Simulation summary

crystal & symmetry & case & method & remark & result \\
\hline
SrCa₅Se₆ & C2/m & mobile holes (h⁺) & HSE06 + SOC & - & Seebeck coefficient at 600 K (doping 1e+18 per cm³) 575 μV/K; Seebeck coefficient at 600 K (doping 1e+19 per cm³) 378 μV/K; Seebeck coefficient at 600 K (doping 1e+20 per cm³) 191 μV/K; Seebeck coefficient at 600 K (doping 1e+21 per cm³) 66 μV/K \\
RbNdO₂ & R-3m & mobile holes (h⁺) & HSE06 & - & Seebeck coefficient at 600 K (doping 1e+18 per cm³) 894 μV/K; Seebeck coefficient at 600 K (doping 1e+19 per cm³) 695 μV/K; Seebeck coefficient at 600 K (doping 1e+20 per cm³) 497 μV/K; Seebeck coefficient at 600 K (doping 1e+21 per cm³) 300 μV/K \\
Ta₂NiSe₇ & C2/m & n-type conduction & HSE06 + SOC & - & Seebeck coefficient at 600 K (doping 1e+18 per cm³) -3 μV/K; Seebeck coefficient at 600 K (doping 1e+19 per cm³) -4 μV/K; Seebeck coefficient at 600 K (doping 1e+20 per cm³) -10 μV/K; Seebeck coefficient at 600 K (doping 1e+21 per cm³) -36 μV/K \\
Zn2TeSe & Cm & electrons & HSE06 + SOC & - & Seebeck coefficient at 600 K (doping 1e+18 per cm³) -326 μV/K; Seebeck coefficient at 600 K (doping 1e+19 per cm³) -148 μV/K; Seebeck coefficient at 600 K (doping 1e+20 per cm³) -52 μV/K \\
defect chalcopyrite CdIn₂Te₄ & - & mobile holes (h⁺) & HSE06 + SOC & - & Seebeck coefficient at 600 K (doping 1e+18 per cm³) 547 μV/K; Seebeck coefficient at 600 K (doping 1e+19 per cm³) 355 μV/K; Seebeck coefficient at 600 K (doping 1e+20 per cm³) 188 μV/K; Seebeck coefficient at 600 K (doping 1e+21 per cm³) 66 μV/K \\
BaAg₂SnTeS₃ & P1 & n-type conduction & r²SCAN + SOC & The undoped crystal's own electrons and holes change the coefficient by 10 μV/K or more up to 10¹⁸ per cm³ at 900 K, and the second set's often at heavier doping and lower temperature too. Those values hang on the gap, and on giving electrons and holes the same relaxation time. r2SCAN usually makes a gap too narrow. HSE06 gives these bands a gap of 1.31 eV & Seebeck coefficient at 600 K (doping 1e+18 per cm³) -523 μV/K; Seebeck coefficient at 600 K (doping 1e+19 per cm³) -334 μV/K; Seebeck coefficient at 600 K (doping 1e+20 per cm³) -188 μV/K; Seebeck coefficient at 600 K (doping 1e+21 per cm³) -91 μV/K \\
Sr2ZnF6 & Cmce & electrons & r²SCAN + SOC & - & Seebeck coefficient at 600 K (doping 1e+18 per cm³) -526 μV/K; Seebeck coefficient at 600 K (doping 1e+19 per cm³) -329 μV/K; Seebeck coefficient at 600 K (doping 1e+20 per cm³) -149 μV/K; Seebeck coefficient at 600 K (doping 1e+21 per cm³) -41 μV/K \\
MgZn₂O₃ & Immm & n-type conduction & r²SCAN + SOC & - & Seebeck coefficient at 600 K (doping 1e+18 per cm³) -414 μV/K; Seebeck coefficient at 600 K (doping 1e+19 per cm³) -222 μV/K; Seebeck coefficient at 600 K (doping 1e+20 per cm³) -75 μV/K \\
Ba₂InAlO₅ & P6₃/mmc & n-type conduction & r²SCAN + SOC & - & Seebeck coefficient at 600 K (doping 1e+18 per cm³) -490 μV/K; Seebeck coefficient at 600 K (doping 1e+19 per cm³) -295 μV/K; Seebeck coefficient at 600 K (doping 1e+20 per cm³) -120 μV/K \\
Mg₄ZnSe₅ & R3m & mobile holes (h⁺) & r²SCAN + SOC & - & Seebeck coefficient at 600 K (doping 1e+18 per cm³) 575 μV/K; Seebeck coefficient at 600 K (doping 1e+19 per cm³) 379 μV/K; Seebeck coefficient at 600 K (doping 1e+20 per cm³) 201 μV/K; Seebeck coefficient at 600 K (doping 1e+21 per cm³) 88 μV/K \\
Bi₂Sn₂Se₅ & P-3m1 & mobile holes (h⁺) & HSE06 + SOC & - & Seebeck coefficient at 600 K (doping 1e+18 per cm³) 124 μV/K; Seebeck coefficient at 600 K (doping 1e+19 per cm³) 228 μV/K; Seebeck coefficient at 600 K (doping 1e+20 per cm³) 255 μV/K; Seebeck coefficient at 600 K (doping 1e+21 per cm³) 93 μV/K \\
In2O3 & Pnma & holes & r²SCAN + SOC & The undoped crystal's own electrons and holes change the coefficient by 10 μV/K or more up to 10¹⁸ per cm³ at 600 K and up to 10¹⁹ at 900 K, and the second set's often at heavier doping and lower temperature too. Those values, of which some even have their sign reversed, hang on the gap, and on giving electrons and holes the same relaxation time. r2SCAN usually makes a gap too narrow. HSE06 gives these bands a gap of 1.68 eV & Seebeck coefficient at 600 K (doping 1e+18 per cm³) 806 μV/K; Seebeck coefficient at 600 K (doping 1e+19 per cm³) 619 μV/K; Seebeck coefficient at 600 K (doping 1e+20 per cm³) 421 μV/K; Seebeck coefficient at 600 K (doping 1e+21 per cm³) 230 μV/K \\
Zn₃Sb₂ & C2/m & n-type conduction & r²SCAN + SOC & The undoped crystal's own electrons and holes change the coefficient by 10 μV/K or more up to 10¹⁹ per cm³ at 300 K, up to 10¹⁹ at 600 K and up to 10²⁰ at 900 K, and the second set's often at heavier doping and lower temperature too. Those values hang on the overlap, and on giving electrons and holes the same relaxation time. r2SCAN can close a real gap. HSE06 gives these bands no gap & Seebeck coefficient at 600 K (doping 1e+18 per cm³) -35 μV/K; Seebeck coefficient at 600 K (doping 1e+19 per cm³) -41 μV/K; Seebeck coefficient at 600 K (doping 1e+20 per cm³) -48 μV/K; Seebeck coefficient at 600 K (doping 1e+21 per cm³) -75 μV/K \\
Pb₂CdO₂Cl₂ & C2/m & mobile holes (h⁺) & r²SCAN + SOC & - & Seebeck coefficient at 600 K (doping 1e+18 per cm³) 661 μV/K; Seebeck coefficient at 600 K (doping 1e+19 per cm³) 464 μV/K; Seebeck coefficient at 600 K (doping 1e+20 per cm³) 273 μV/K; Seebeck coefficient at 600 K (doping 1e+21 per cm³) 122 μV/K \\
Ba₂SiS₄ & P2₁/m & n-type conduction & HSE06 + SOC & - & Seebeck coefficient at 600 K (doping 1e+18 per cm³) -652 μV/K; Seebeck coefficient at 600 K (doping 1e+19 per cm³) -454 μV/K; Seebeck coefficient at 600 K (doping 1e+20 per cm³) -262 μV/K; Seebeck coefficient at 600 K (doping 1e+21 per cm³) -98 μV/K \\
Na₃BO₃ & P2₁/c & mobile holes (h⁺) & r²SCAN + SOC & The holes are so heavy that they may hop rather than move in bands, which the calculation assumes & Seebeck coefficient at 600 K (doping 1e+18 per cm³) 838 μV/K; Seebeck coefficient at 600 K (doping 1e+19 per cm³) 640 μV/K; Seebeck coefficient at 600 K (doping 1e+20 per cm³) 442 μV/K; Seebeck coefficient at 600 K (doping 1e+21 per cm³) 244 μV/K \\